DFT results

We ran DFT (r2SCAN) on Pd$_3$Au$_4$Bi (I4/mmm) and found that its mean interband ε2 from 800 to 2500 nm is 51.

When MgZr$_4$Pd (P4/mmm) is calculated with DFT (r2SCAN), the interband ε2 (3 eV) is 12 and the interband ε2 (5 eV) is 7.5.

We ran DFT (r2SCAN) on Sc3Co2NiSn3 (P-62m) and found that its mean interband ε2 from 800 to 2500 nm is 21.

When SrCuSbS$_3$ (Pbam) is calculated with r²SCAN shifted to the HSE06 gap, the refractive index at long wavelengths is 2.57, the electronic permittivity is 6.59, the refractive index at 589 nm is 2.85, the birefringence at long wavelengths is 0.017, the birefringence at 589 nm is 0.028 and the onset of direct absorption at 1 per μm is 2.30 eV.

When Cr4AsP3 (Pmm2) is calculated with DFT (r2SCAN), the field gradient Vzz (As) is 2.62 ×10²¹ V/m², the field gradient's asymmetry (As) is 0.14, the quadrupole coupling size (As) is 19.7 MHz and the highest NQR line (As) is 9.87 MHz.

When Cu$_7$Al$_3$ (C2/m) is calculated with DFT (r2SCAN), the unscreened plasma energy of free electrons is 8.22 eV, the least unscreened plasma energy over polarisations is 7.74 eV, the lowest plasmon is 17.23 eV, the plasmonic quality −ε1/ε2 at 633 nm is 0.43, the sunlight absorbed by an opaque piece is 25 % and the daylight through a 10 nm film is 31 %.

We ran r²SCAN+rVV10 on the 119Sn Mössbauer effect in CaPb$_2$Sn$_3$Te$_6$ (C2/m) and found that its mean isomer shift against CaSnO3 or SnO2 is 3.66 mm/s.

We ran DFT (r2SCAN) on Ba$_3$Pd$_4$Cu$_4$ (I$\bar{4}$3m) and found that its volume is 22.2 Å³/atom.